Calculated properties

Crystal, Space group, Theory, Remark, E_form [eV per atom]
SrNa2SiSSe3, Cm, r2SCAN meta-GGA, -, -1.39
Hf2N2S, P6_3/mmc, r²SCAN+rVV10, doubtful: it includes the strain energy of another functional's geometry, -2.15
Ba2GaSn, Amm2, r2SCAN meta-GGA, -, -0.66
MgAl2B2O7, R32, DFT (PBEsol), -, -2.79
Au3Si, I4/mcm, HSE06 hybrid DFT, doubtful: it includes the strain energy of another functional's geometry, 0.18
LiSr2NS, P4/mmm, DFT (PBEsol), -, -1.17
Ge3Si2, I41/amd, DFT (PBEsol), -, 0.01
SnGeO4, Pmmm, HSE06 hybrid DFT, -, -1.60
CuAu2BiSe4, I-42m, SevenNet-0 (machine-learned potential), -, -0.15
MgPSe3, R-3, r²SCAN+rVV10, -, -0.73
KYO2, P6_3/mmc, DFT (PBEsol), -, -2.83
HfZrTiTe6, P312, PET-OMat-S (machine-learned potential), doubtful: it includes the strain energy of another functional's geometry, -0.79
CuAg, P6/mmm, DFT (PBEsol), -, 0.27
HfScRh2Cu2Si4, C222, PET-MAD-S 1.6 (machine-learned potential), -, -0.74
TaW4N5, Amm2, OFR2, -, -0.51
Fr2NbSeCl5, I4mm, HSE06 hybrid DFT, -, -1.66
Au3VSe4, P-43m, r2SCAN meta-GGA, -, -0.28
LaTi2PdRh, I4mm, MS-B86bl, -, -0.58
Zn3SiGe2P6, C2, PET-OMat-S (machine-learned potential), -, -0.23
TiTaNbRh, F-43m, PET-OMAD-S (machine-learned potential), -, -0.33
CuPd2Sn, Fm-3m, r2SCAN meta-GGA, -, -0.39
Ga4AlN2P3, R3m, r2SCAN meta-GGA, -, -0.38
ScTiCu4GeAl, P4/mmm, rMS-RPBEl, -, -0.33
Ca2P, Pnnm, PET-OMat-S (machine-learned potential), -, -0.87